First-principles data

Crystal  Symmetry  System  Theory  Remark  Result
hexagonal Cu₂BaSi (101̄0)  P6₃/mmc  10.7 Å film  MGGAC  -  theoretical bandgap energy 0.00 eV
tetragonal AgMgCa₄  P4/mmm  -  rMS-RPBEl  -  N(E) within ~0.4 eV of EF 0.851 states/eV per atom
tetragonal AgCrTi₂  P4/mmm  -  PBEsol  -  heat of formation -0.04 eV/atom
orthorhombic ZnMgGeO₄  Imma  -  mBJ  -  theoretical bandgap energy 4.02 eV
orthorhombic bismuth metasilicate  Cmc2₁  -  r²SCAN  doubtful  electron effective mass 0.46 m₀
tetragonal vanadium(III) oxyfluoride (VOF)  P4₁2₁2  -  r2SCAN+D3(BJ)  -  heat of formation -2.93 eV/atom
Ir5Co4  I4/mmm  (110) surface, 11.0 Å film  HSE06  not the ground state; doubtful: the cells may be in different spin or electronic states, so their differences needn't come from the stated change  total magnetic moment per atom 1.15 μ_B/atom
In5GaPSb5  Cm  Cd substituting for In (site 1 of 5), 1 in 15  N12  -  substitution energy 0.44 eV
tetragonal Ir₆Ti₂B  P4/mmm  Ru_Ir center (13-fold site), 1 in 24  r2SCAN+rVV10  doubtful: it includes the strain energy of another functional's geometry  substitution energy 0.19 eV
monoclinic Fe₂Ca₂Ge₂N  C2/m  -  SevenNet-l3i5 (machine-learned potential)  -  polycrystalline shear modulus in the Voigt-Reuss-Hill approximation 36.12 GPa; Hill-averaged Young's modulus 94.07 GPa; ν_VRH 0.302; longitudinal sound velocity vl (polycrystalline) 5.053 km/s; aggregate shear-wave velocity VS 2.691 km/s; ΘD (elastic) 350.2 K
tetragonal Ba₂Pb₃SrB₂N₆  I4mm  -  HSE06  -  theoretical bandgap energy 0.77 eV
monoclinic Sn₃GeP₄  C2/m  -  r2SCAN+D3(BJ)  -  heat of formation 0.05 eV/atom